Calculated properties

r²SCAN+rVV10 gives the band of the antisymmetric C-H stretch of CH3 bonded to Ir (2 modes per cell) at the reacting site after the step Pt(MeCp)Me3 → Pt(MeCp)Me2* + Me* on bare Ir(111) (1.0 nm² cell) (remark: such values missed their lab check in r2SCAN+rVV10; other bonds also changed, which the equation doesn't show; the product may have lower forms) an ω_harm (lowest mode of the band) of 3078 cm-1 and an upper end of the band's harmonic frequency range of 3088 cm-1. r²SCAN ΔSCF on r²SCAN+rVV10 geometries predicts that a C atom (bonded to 3 H and Hf, and to Hf of the surface) of intact adsorbed HfCp2Me2 on hydroxylated monoclinic HfO2(-111), with 2.3 terminal OH and 2.3 bridging OH per nm² (coverage 0.76 per nm²) (remark: not checked against measurements) has a core-level C 1s binding-energy shift (relative to C bonded to 3 H and Hf in gaseous HfCp2Me2) of 0.17 eV, an initial-state part of the C 1s shift (relative to C bonded to 3 H and Hf in gaseous HfCp2Me2) of 1.42 eV and a final-state (screening) part of the C 1s shift (relative to C bonded to 3 H and Hf in gaseous HfCp2Me2) of -1.25 eV. optB88-vdW//rev-vdW-DF2 gives the reaction CH2CC* → CH2* + C2* on Al-terminated NiAl(100) (remark: not checked against measurements) a reaction energy with each species adsorbed separately of -0.01 eV. r2SCAN meta-GGA gives orthorhombic Pca2₁ ZrO2 (in-plane lattice fixed to the polar phase's (101) plane at -1% biaxial strain, most stable orientation of this phase) (remark: not checked against measurements) an energy relative to the polar orthorhombic Pca2_1 film of 0.0 meV per formula unit. HSE06 ΔSCF on r²SCAN+rVV10 geometries predicts that an N atom (in C4H12NSi; bonded to 2 C and Si) of the adsorbed product of the step Si-H* + SiH2(NEt2)2 → Si-SiH2(NEt2)* + HNEt2 on Si0.5Ge0.5(100)(2×1) surface with one hydrogen atom bonded to each end of every dimer (adsorbed at a surface density of 0.82 × 10¹⁴ per cm²) (remark: its lab check passed, but had no case like this; one random arrangement of the alloy; the product may have lower forms) has an EB(N 1s) (adsorbate-free surface E_vac = 0, calibrated to one experimental line) of 402.75 eV. DD-PBE0 on HSE06 geometries predicts that C_As-Ga_As in zinc-blende gallium monoarsenide (charge 0, spin 1/2, about Cs symmetry, nucleus: As with 4 Ga at 2.45 to 2.47 Å, 4.02 Å from the atom with the most spin, mean of 2 alike) (remark: probably depends on the cell's size; the sign means little, as η is near 1) has an eQV_zz/h at the ⁷⁵As nucleus of 16.6 MHz. LAK on r²SCAN geometries predicts that an H atom (of a hydroxyl; nearest O at 0.993 and 1.61 Å; its O has Ga at 1.87 Å (which has 4 O), Ga at 2.26 Å (5 O), In at 2.32 Å (6 O)) at interstitial H (charge +1; as a hydroxyl; nearest metals Zn at 2.3 Å, Zn at 2.4 Å, Ga at 2.4 Å, Ga at 2.5 Å and In at 3.0 Å) in amorphous 2:3:1 indium-gallium-zinc oxide (remark: such values missed their lab check, which had only other elements; a learned potential made the glass) has a ²H quadrupolar coupling constant (C_Q) of 0.196 MHz and a quadrupolar asymmetry of 0.06. r²SCAN+rVV10 gives a short-circuited TiN(111)/Al0.67Sc0.33N(0001)/TiN(111) capacitor with a wurtzite film and Ti-terminated electrodes (8 cation planes thick, ordered alloy with zigzag chains of the rarer cation, rock-salt TiN strained to fit the film, abrupt single-domain model, with Hf in place of all the outermost cations at its top interface, polarized away from the top interface, planes counted from the interface that the polarization points away from) (remark: not checked against measurements; the electrode is strained by up to 5.6%) an out-of-plane polar cation–anion displacement δz in cation plane 1 of 1.06 Å, an out-of-plane polar cation–anion displacement δz in cation plane 2 of 0.56 Å, an out-of-plane polar cation–anion displacement δz in cation plane 3 of 0.54 Å, an out-of-plane polar cation–anion displacement δz in cation plane 4 of 0.53 Å, an out-of-plane polar cation–anion displacement δz in cation plane 5 of 0.54 Å and an out-of-plane polar cation–anion displacement δz in cation plane 6 of 0.54 Å. r²SCAN with HSE06 band edges predicts that the Ru_Si defect in hafnon (hafnium(IV) silicate) (under the most favourable growth conditions for the dopant, Δμ_Ru = -1.39 eV and Δμ_Si = -7.1 eV relative to the elemental phases) (remark: not checked against measurements) has a defect formation energy of the +3 charge state for EF at the valence band edge of -1.25 eV, a defect formation energy of the +2 charge state for EF at the valence band edge of -1.04 eV, a defect formation energy of the +1 charge state for EF at the valence band edge of 0.60 eV, a defect formation energy of the -1 charge state for EF at the valence band edge of 7.11 eV, a defect formation energy of the -2 charge state for EF at the valence band edge of 12.49 eV and a defect formation energy of the -3 charge state for EF at the valence band edge of 17.90 eV. DD-r²SCAN gives the Ir_Sn defect in rutile tin(IV) oxide (most favourable atomic arrangement for each defect charge) (remark: the supercell may bias an open shell's anisotropy; not checked against measurements) a strain derivative of the defect formation energy, dE_f/dε, for biaxial tension in the (001) plane, q = +2, EF at the VBM of 140 meV/% and a dE_f/dε (uniaxial stress ∥ [100], tensile ε > 0, q = +2, EF = E_VBM) of 28 meV/%. GGA-PBEsol predicts that the band of the antisymmetric N-C stretch of CH3 bonded to N (mixed with the rock of CH3 bonded to N; the lower in wavenumber of 2 such; 2 modes per cell) at the reacting site after the step Ti(NMe2)4 → Ti(NMe2)3* + NMe2* on O/Ru(0001) at θ = 1/4 ML, hcp hollow sites, (2×2) (1.0 nm² supercell) (remark: such values missed their lab check in r2SCAN+rVV10; the product may have lower forms) has a harmonic band position averaged over modes with intensities as weights of 1016 cm-1. r2SCAN meta-GGA predicts that Al_Si-Mg_Si in β-trisilicon tetranitride (most favourable atomic arrangement for each defect charge) (remark: the pair may not be bound; the supercell may bias an open shell's anisotropy; not checked against measurements) has a strain derivative of the defect formation energy, dE_f/dε, for biaxial tension in the (001) plane, q = -2, EF at the VBM of -351 meV/%, a dE_f/dε for uniaxial stress ∥ [100] (ε > 0 in tension, q = -2, EF = E_VBM, min. over orientations) of -156 meV/% and a max. dE_f/dε over orientations (uniaxial stress ∥ [100], tensile ε > 0, q = -2, EF = E_VBM) of -51 meV/%. binary-encounter-Bethe (BEB) theory on Hartree-Fock orbitals with an ωB97M-V threshold gives gaseous Pd(NH2)(acac) (name: (acetylacetonato)(amido)palladium) (remark: not checked against measurements) a total ionisation cross section σ_ion for 10 eV electrons of 0.362 Å², a total ionisation cross section σ_ion for 12 eV electrons of 1.02 Å², a total ionisation cross section σ_ion for 15 eV electrons of 2.54 Å², a total ionisation cross section σ_ion for 20 eV electrons of 6.54 Å², a total ionisation cross section σ_ion for 30 eV electrons of 13.1 Å² and a total ionisation cross section σ_ion for 50 eV electrons of 19.1 Å². RPBE//rev-vdW-DF2 gives the Si3H8* → SiH3SiHSiH3* + H* step on Si-terminated t-WSi2(112) at a CO precoverage of 9.6 nm⁻² (1.24 nm² surface supercell) (remark: the surface itself rearranges; the layer rearranges into a lower form than its reference; the layer has a lower arrangement that the search missed; counts from the reactant's rearranged layer; the top may be too high, as its layer is in a higher form than the reactant's; the search may have missed a lower arrangement of the layer; may include a further rebuilding of the surface; the layer is metastable; the reactant is unbound in this method, so this means little; the top lies below the separated reactants or products) an activation energy (Ea) relative to the adsorbed reactant state of 1.73 eV. LAK ΔSCF on r²SCAN geometries gives an O atom (neighbours Zn at 1.90 Å (which has 4 O), Zn at 2.04 Å (4 O), In at 2.14 Å (5 O), In at 2.39 Å (6 O)) in amorphous In-Ga-Zn oxide (In:Ga:Zn = 1:1:2) (defect-free, quenched sample 8) (remark: not checked against measurements; a learned potential made the glass) a ΔBE(O 1s) relative to the O mean in the defect-free film of -0.04 eV. BEEF-vdW on rev-vdW-DF2 geometries gives an ordered monolayer of the phosphonic acid C10H6F17O3P (R-PO(OH)2 → RPO3* + H2, R = 1H,1H,2H,2H-perfluorodecyl) on pristine (0001) facet of Co (remark: not checked against measurements; a small difference, which magnifies errors) an energy change per molecule added on taking the packing density from 2.72 to 3.17 per nm² (negative if energy is released) of -1.1 eV and an energy change per molecule added on taking the packing density from 3.17 to 3.81 per nm² (negative if energy is released) of -2.0 eV. rev-vdW-DF2//r²SCAN+rVV10 gives the etch step *RuF + *F → RuF2(g) (the Ru is an adatom, and takes F from the terrace) on RuAl(110) bearing 4.0 F per nm² on the terrace (surface unit cell of 1.00 nm²) (remark: not checked against measurements; its electronic state is in doubt; r2SCAN+rVV10's magnetism here may be an artefact; the open-shell product is less sure) a max_(i<j) (Ej − Ei) along the reaction path, including desorption of 4.95 eV. r²SCAN with half a core hole gives an O atom (neighbours Zn at 1.80 Å (which has 3 O), Ga at 1.89 Å (4 O), Zn at 1.99 Å (5 O), Zn at 2.16 Å (4 O); 3.59 Å from the defect) at an O vacancy (charge +2; the missing O was bonded to 1 Ga and 3 Zn; nearest metals Zn at 2.5 Å, Zn at 2.7 Å, Zn at 2.8 Å, Zn at 2.9 Å and Ga at 3.0 Å) in amorphous Ga-Zn-O with Ga:Zn = 1:2 (remark: such values missed their lab check; a learned potential made the glass; includes a lasting rearrangement of the glass) a change in oxygen K-edge X-ray absorption onset energy from that of the same atom without the defect of 0.17 eV and a shift in the center of gravity of the O K-edge absorption relative to the same atom without the defect of 0.15 eV. r²SCAN+rVV10 on r²SCAN geometries gives an extra Ir atom in amorphous sp²-bonded BN (charge state +2, EF at midgap, averaged over the lowest-energy site of each cell) (remark: not checked against measurements; the glass is a bond-switching model; the glass settled further in some cells; an electronic state is unsure) an E_sol (ref. bulk Ir) of 4.15 eV and an E_sol (ref. free Ir atom) of -3.42 eV. PBEsol ΔSCF on r²SCAN+rVV10 geometries gives a C atom (in C2H5; bonded to 3 H and C) of the adsorbed product of the step ZnEt2 → ZnEt* + Et* on pristine palladium (111) substrate (adsorbed at a surface density of 0.95 × 10¹⁴ per cm²) (remark: its lab check passed, but had no case like this; the product may have lower forms) a C 1s binding energy (referenced to the Fermi level, calibrated to one measured line) of 283.75 eV. HSE06 hybrid DFT predicts that Al on Zr's site next to Y on Hf's site in HfZrO4 in Pc (an ordered alloy, in its lowest form at each charge) (remark: not checked against measurements) has a defect relaxation volume for q = 0 of 6.5 Å^3, a slope of the defect formation energy versus biaxial strain in the (001) plane (tensile positive) for charge state 0 of -85 meV/% and a formation energy change per unit tensile strain under [100] uniaxial stress, defect charge 0 of 6 meV/%. HSE06 hybrid DFT gives a Ga vacancy near the interface of pseudomorphic Al0.25Ga0.75N on GaN(0001) (1.0 Å into the Al0.25Ga0.75N from interface 2, the N face, (000-1), of GaN against Al0.25Ga0.75N, at a site bonded to 4 N) (remark: one site in one model; the defect moves or rebonds away from this site) a net spin magnetic moment in charge state +2 of 1 Bohr magnetons, a minimum N–N distance across the vacancy (q = +2) of 1.43 Å and a maximum Hirshfeld spin moment on a single atom (N), charge state +2 of 0.59 Bohr magnetons. r²SCAN molecular dynamics predicts that a recoiling In atom in InGaAs2 (CuAu-ordered zinc blende structure, bonded to 4 As, 144-atom cell at 0 K, kicked along [1 0.68 -0.52], 62° from pointing at a bonded neighbour, on a line that passes 1.3 Å from the As atom 4.7 Å ahead) has a greatest distance of the primary recoil atom from its original site for an initial kinetic energy of 6.91 eV of 2.78 Å, a greatest distance of the primary recoil atom from its original site for an initial kinetic energy of 8.29 eV of 3.13 Å, a greatest distance of the primary recoil atom from its original site for an initial kinetic energy of 9.95 eV of 3.77 Å, a greatest distance of the primary recoil atom from its original site for an initial kinetic energy of 10.9 eV of 5.25 Å and a greatest distance of the primary recoil atom from its original site for an initial kinetic energy of 11.9 eV of 5.30 Å. ωB97M-V//ωB97X-D3(BJ) predicts that the gas-phase fragmentation of precursor ion [Co(CO)2(NO)(NH3)]⁻ (a loose complex) to product ion [Co(CO)2(NH3)]⁻ by neutral loss of NO (remark: not checked against measurements; unsure, as CCSD(T) disagrees; the double hybrid and the other functionals disagree; spin-contaminated) has a dissociation energy at 0 K of 2.47 eV.